Calculated properties

NiSi (Pnma), Al_Si–O_Ni pair with O off-center, MnP-type structure, 96-site supercell by PBEsol on rescaled r2SCAN geometries (remark: not checked against measurements; may include binding to the vacancy beside O) => binding energy of the lowest-energy configuration found (positive = attractive) 0.589 eV
ScNi2Si2 (I4/mmm) by LAK (remark: not checked against measurements) => ballistic conductance per unit area across the (001) plane 0.974 ×10¹⁵ S/m², ballistic conductance per unit area across the (100) plane 0.736 ×10¹⁵ S/m², ballistic conductance per unit area across the (110) plane 0.691 ×10¹⁵ S/m², ballistic conductance per unit area across the (101) plane 0.781 ×10¹⁵ S/m², ballistic conductance per unit area across the (111) plane 0.721 ×10¹⁵ S/m², orientation-averaged ballistic conductance per unit area 0.822 ×10¹⁵ S/m²
SiO2/GaN (polar faces), N atom (bonded to 1 Si at 1.80 Å and 3 Ga at 1.94 to 1.97 Å; 0.7 Å into the GaN from the interface at the N face (000-1) of GaN) in a stack by PBEsol ΔSCF on HSE06 geometries (remark: atoms' shifts narrowly missed their lab check; one small model of the interface) => nitrogen 1s binding energy minus its average over the interior of the GaN 0.28 eV, initial-state contribution to the N 1s core-level shift relative to the mean line inside the GaN -0.07 eV, N 1s binding-energy shift due to final-state effects (reference: average line inside the GaN) 0.35 eV
amorphous Ga-Zn-O with Ga:Zn = 2:1, Zn atom (neighbours O at 1.96, 1.99, 2.00, 2.08 and 2.19 Å; nearest metal Ga at 2.79 Å; 4.41 Å from the defect) at interstitial H (charge 0; as H on metal; nearest metals Zn at 1.7 Å, Zn at 1.8 Å, Zn at 2.1 Å, Ga at 3.3 Å and Ga at 3.5 Å) by LAK on r2SCAN geometries (remark: a learned potential made the glass; the isotropic part lacks core polarization; this form is never the stable one in HSE06) => isotropic HFCC of ⁶⁷Zn -22.7 MHz, smallest-magnitude principal component of the zinc-67 hyperfine interaction -16.4 MHz, intermediate-magnitude principal value of the ⁶⁷Zn hyperfine tensor -18.2 MHz, ⁶⁷Zn HFC tensor principal value of greatest magnitude -33.5 MHz
low-density a-InGaZnO4 (ρ = 5.24 g/cm³), O atom (bonded to 1 In, 1 Ga and 2 Zn; 3.82 Å from the defect) at an O vacancy holding two H (charge +2; as one H on metal and a hydroxyl; the missing O was bonded to 1 In, 1 Ga and 1 Zn; nearest metals Ga at 1.6 Å, Zn at 2.0 Å, Zn at 3.0 Å, In at 3.0 Å and In at 3.6 Å) by HSE06 on r2SCAN geometries (remark: such values missed their lab check; a learned potential made the glass) => nuclear quadrupole coupling constant C_Q of ¹⁷O 2.51 MHz
clean Cu(111) surface, pentakis(dimethylamido)tantalum adsorbed on a full inhibitor layer of butanethiol (bound by BuSH → C4H9S* + ½ H2; 6.1 per nm²), 1.48 nm² supercell by rev-vdW-DF2//r2SCAN+rVV10 (remark: not checked against measurements) => adsorption energy for molecular (undissociated) adsorption, negative if favorable -0.47 eV
an O vacancy with added 2 F near the interface of amorphous HfO2 on amorphous In2O3, 0.6 Å into the amorphous In2O3 from interface 1 by HSE06 (remark: one site in one model; a lower structure may be missing; not checked against measurements) => binding energy of 2 F atoms relative to separate interstitials 5.8 Å into amorphous In2O3 (positive if bound), Fermi level at the amorphous In2O3 valence-band edge -1.50 eV, F binding energy, positive when bound, referenced to 2 separate F_i 5.8 Å into a-In2O3, E_F at mid-gap of a-In2O3 0.75 eV, E_B (bound if positive) relative to 2 separate interstitial F atoms at 5.8 Å in a-In2O3, for E_F = E_CBM(a-In2O3) 1.98 eV
bare Mo(110), surface Mo atom (bonded to 10 Mo, and to Ru of the adsorbate; level with the adsorbate-free surface's top heavy atom; one of 2 alike) beside intact adsorbed RuCp2, coverage 0.89 per nm² by r2SCAN+rVV10 (remark: partly dissociated, with a bond stretched by over 18%) => minimum bond distance r_min(Mo–Mo) 2.66 Å, length of the longest molybdenum–molybdenum bond 3.28 Å, distance from surface Mo to the bonded Ru atom of the adsorbate 2.43 Å
amorphous Al2O3 with 7.2 OH per nm², Mo(CO)6 adsorbed on a full inhibitor layer of trichloro(propyl)silane (bound by Si(nPr)Cl3 + H* → SiC3H7Cl2* + HCl; 2.7 per nm²), less one molecule per cell,, 1.11 nm² cell, gas at 10 Pa by transition-state theory on optB88-vdW//r2SCAN+rVV10 (remark: not checked against measurements; one patch of a glass that a learned potential made; the slab has a lower form; with estimated vibrations) => lg θ_eq for molecular adsorption at 250 °C, with no reactions considered -3.3
O vacancy with added F near the interface of orthorhombic Hf0.5Zr0.5O2(100) on amorphous SiO2, orthorhombic Hf0.5Zr0.5O2 side, distance to interface 1 = 0.3 Å by HSE06 (remark: one site in one model) => net spin magnetic moment in charge state -1 0.00 Bohr magnetons, minimum bond length at the F atom (F–Si bond), charge state -1 1.647 Å, IAO charge of the F atom, charge state -1 -0.48 e
the gas-phase ligand exchange MoCl5 + SiH3N(CH3)2 → Mo(N(CH3)2)Cl4 + SiH3Cl by PW6B95-D3(BJ)//ωB97X-D3(BJ) (remark: not checked against measurements) => enthalpy of the doublet transition state relative to the separated reactants at 298 K -4.5 kJ/mol
an isolated pair of neutral Ar and Br atoms, lowest electronic state found, relative to the separate atoms by scalar-relativistic MP2 (remark: not checked against measurements) => interaction energy at a separation of 1.5 Å 18.82 eV, interaction energy at a separation of 1.6 Å 13.57 eV, interaction energy at a separation of 1.8 Å 6.890 eV, interaction energy at a separation of 2 Å 3.421 eV, interaction energy at a separation of 2.2 Å 1.655 eV, interaction energy at a separation of 2.4 Å 0.775 eV
gaseous RuHCl2, name: dichlorohydridoruthenium by ωB97X-D3(BJ) => d(Ru–H) 1.546 Å, distance from central Ru to ligand Cl 2.210 Å, angle between two Ru–Cl bonds 171 degrees, Cl-Ru-H bond angle 94 degrees
α-quartz SiO2, Ge_Si–Al_Si complex, charge 0, spin 1/2, about C1 symmetry, nucleus: O with 1 Si at 1.60 Å and 1 Al at 1.71 Å, 2.63 Å from the atom with the most spin by HSE06 (remark: HSE06, which gave the structure, may spread the hole too far) => isotropic ¹⁷O HFCC -19.2 MHz, ¹⁷O dipolar hyperfine coupling T (A∥ = a_iso + 2T) -23.9 MHz, ∫(ρ↑ − ρ↓) dV over the atom's Voronoi cell 0.141 electrons, atomic s spin population ρ_s (PAW sphere) 0.003 electrons, N_p↑ − N_p↓ in the atom's PAW sphere 0.124 electrons
single Pd atom on freestanding monolayer 1H-WSe2 with a V_W defect by HSE06+rVV10 on r2SCAN+rVV10 geometries (remark: not checked against measurements; leaving the opening costs more) => out-of-plane diffusion barrier across the sheet from the top side, from the landing site 0.04 eV, out-of-plane diffusion barrier across the sheet from the bottom side, from the landing site 0.04 eV
amorphous Ga-Zn-O with Ga:Zn = 5:1, O atom (neighbours Ga at 1.84 Å (which has 4 O), Ga at 1.88 Å (3 O), Ga at 1.93 Å (5 O); 2.98 Å from the defect) at an O vacancy (charge +1; the missing O was bonded to 3 Ga; nearest metals Ga at 1.7 Å, Ga at 1.8 Å, Ga at 2.3 Å, Ga at 3.4 Å and Ga at 3.4 Å) by LAK on r2SCAN geometries (remark: not checked against measurements; a learned potential made the glass; this form is never the stable one in HSE06) => ¹⁷O isotropic hyperfine coupling constant -69.2 MHz, smallest-magnitude principal value of the ¹⁷O hyperfine tensor -58.1 MHz, principal ¹⁷O HFCC (middle in magnitude) -58.3 MHz, principal value of A(¹⁷O) with the largest magnitude -91.2 MHz